Simulation summary

[r2SCAN] gallium nitride (GaN), pair made of interstitial Ga and As incorporated on the N sublattice (Ga_i–As_N), lowest-energy configuration for each charge state (remark: not checked against measurements): relaxation volume (charge state +3, electron reservoir at the VBM) = 32.4 Å^3, relaxation volume in charge state +3 with the Fermi level at the conduction band minimum = 49.5 Å^3, strain derivative of the defect formation energy, dE_f/dε, for biaxial tension in the (001) plane, q = +3, EF at the VBM = -676 meV/%, lowest slope of formation energy vs. tensile strain among defect orientations, uniaxial stress along [100], charge +3, Fermi level at the valence band maximum = -241 meV/%, maximum strain derivative of the defect formation energy over orientations, uniaxial tension along [100], charge state +3, Fermi level at the VBM = -221 meV/%
[DD-r2SCAN] α-quartz silica (space group P3221), pair made of Mg incorporated on the Si sublattice and Hf incorporated on the Si sublattice (Mg_Si–Hf_Si), lowest-energy configuration for each charge state (remark: the pair may not be bound; not checked against measurements): relaxation volume (charge state -2, electron reservoir at the VBM) = 36.0 Å^3, relaxation volume in charge state -2 with the Fermi level at the conduction band minimum = -5.3 Å^3, strain derivative of the defect formation energy, dE_f/dε, for biaxial tension in the (001) plane, q = -2, EF at the VBM = -195 meV/%, lowest slope of formation energy vs. tensile strain among defect orientations, uniaxial stress along [100], charge -2, Fermi level at the valence band maximum = -128 meV/%, maximum strain derivative of the defect formation energy over orientations, uniaxial tension along [100], charge state -2, Fermi level at the VBM = -39 meV/%
[r2SCAN] ordered Hf0.5Zr0.5O2 (space group Pc), pair made of Y incorporated on the Zr sublattice and Ta incorporated on the Hf sublattice (Y_Zr–Ta_Hf), atomically ordered alloy, global-minimum geometry for each charge state q (remark: not checked against measurements): relaxation volume (charge state -1, electron reservoir at the VBM) = 5.2 Å^3, relaxation volume in charge state -1 with the Fermi level at the conduction band minimum = 3.2 Å^3
[HSEsol] rutile GeO2 (space group P42/mnm), Al on Ge's site next to Ga on Ge's site, in its lowest form at each charge (remark: the pair may not be bound; not checked against measurements): relaxation volume (charge state -2, electron reservoir at the VBM) = 3.7 Å^3, relaxation volume in charge state -2 with the Fermi level at the conduction band minimum = -12.9 Å^3, strain derivative of the defect formation energy, dE_f/dε, for biaxial tension in the (001) plane, q = -2, EF at the VBM = -87 meV/%, dE^f/dε under [100] uniaxial tension, charge state -2, EF = EV = -23 meV/%
[DD-r2SCAN] zinc-blende Si0.5Ge0.5, Nb incorporated on the Si sublattice (Nb_Si), atomically ordered alloy, global-minimum geometry for each charge state q (remark: not checked against measurements): relaxation volume (charge state -1, electron reservoir at the VBM) = 11.5 Å^3, relaxation volume in charge state -1 with the Fermi level at the conduction band minimum = 14.2 Å^3, strain derivative of the defect formation energy, dE_f/dε, for biaxial tension in the (001) plane, q = -1, EF at the VBM = -81 meV/%, dE^f/dε under [110] uniaxial tension, charge state -1, EF = EV = -39 meV/%
[DD-r2SCAN] zinc selenide (ZnSe), selenium divacancy (V_Se–V_Se), lowest-energy configuration for each charge state (remark: the pair may not be bound; not checked against measurements): relaxation volume (charge state +4, electron reservoir at the VBM) = 55.4 Å^3, relaxation volume in charge state +4 with the Fermi level at the conduction band minimum = 100.3 Å^3, biaxial strain coefficient of the defect formation energy ((001) plane, tensile positive), lowest value over all orientations, charge state +4, Fermi energy at the valence-band edge = -192 meV/%, maximum dE_f/dε over defect orientations for biaxial tensile strain in the (001) plane, q = +4, EF at the VBM = -188 meV/%, lowest slope of formation energy vs. tensile strain among defect orientations, uniaxial stress along [110], charge +4, Fermi level at the valence band maximum = -102 meV/%, maximum strain derivative of the defect formation energy over orientations, uniaxial tension along [110], charge state +4, Fermi level at the VBM = -88 meV/%
[DD-r2SCAN] zinc-blende GaAs (space group F-43m), B on Ga's site next to Ga on As's site, in its lowest form at each charge (remark: the spin is unsure): V_rel (q = 0) = -13.1 Å^3, lower bound over defect orientations of the formation energy change per unit tensile biaxial strain in the (001) plane, defect charge 0 = 31 meV/%, biaxial strain coefficient of the defect formation energy ((001) plane, tensile positive), highest value over all orientations, charge state 0 = 90 meV/%, dE_f/dε for uniaxial stress ∥ [110] (ε > 0 in tension, q = 0, min. over orientations) = 10 meV/%, strain sensitivity of the defect formation energy under [110] uniaxial tensile stress, signed maximum over orientations (q = 0) = 75 meV/%
[HSEsol] rutile tin dioxide (space group P42/mnm), pair made of Ta incorporated on the Sn sublattice and Al incorporated on the Sn sublattice (Ta_Sn–Al_Sn), lowest-energy configuration for each charge state (remark: not checked against measurements): V_rel (q = 0) = -9.5 Å^3, dE_f/dε for biaxial strain in the (001) plane, tension positive, q = 0 = 105 meV/%, formation energy change per unit tensile strain under [100] uniaxial stress, defect charge 0 = 21 meV/%
[r2SCAN] α-aluminum oxide (space group R-3c), pair made of Y incorporated on the Al sublattice and Y incorporated on the Al sublattice (Y_Al–Y_Al), lowest-energy configuration for each charge state (remark: not checked against measurements): relaxation volume (charge state +1, electron reservoir at the VBM) = 25.6 Å^3, relaxation volume in charge state +1 with the Fermi level at the conduction band minimum = 33.5 Å^3
[r2SCAN] TaN (space group P-62m), He trapped at a vacancy of Ta, the lowest of the inequivalent Ta sites, He next to 6 N and 2 Ta (remark: rough, from a coarse k-mesh): trace of the relaxation volume tensor = -1.1 Å^3
[r2SCAN] zinc-blende InP (space group F-43m), Ag on In's site, in its lowest form at each charge: relaxation volume (charge state -1, electron reservoir at the VBM) = -6.1 Å^3, relaxation volume in charge state -1 with the Fermi level at the conduction band minimum = -19.8 Å^3, strain derivative of the defect formation energy, dE_f/dε, for biaxial tension in the (001) plane, q = -1, EF at the VBM = 24 meV/%, lowest slope of formation energy vs. tensile strain among defect orientations, uniaxial stress along [110], charge -1, Fermi level at the valence band maximum = 12 meV/%, maximum strain derivative of the defect formation energy over orientations, uniaxial tension along [110], charge state -1, Fermi level at the VBM = 12 meV/%
[DD-r2SCAN] wurtzite AlN (space group P63mc), Li on Al's site next to Zn on Al's site, in its lowest form at each charge (remark: the pair may not be bound; not checked against measurements): relaxation volume (charge state -2, electron reservoir at the VBM) = 8.0 Å^3, relaxation volume in charge state -2 with the Fermi level at the conduction band minimum = -6.0 Å^3, strain derivative of the defect formation energy, dE_f/dε, for biaxial tension in the (001) plane, q = -2, EF at the VBM = -428 meV/%, lowest slope of formation energy vs. tensile strain among defect orientations, uniaxial stress along [100], charge -2, Fermi level at the valence band maximum = -154 meV/%, maximum strain derivative of the defect formation energy over orientations, uniaxial tension along [100], charge state -2, Fermi level at the VBM = -151 meV/%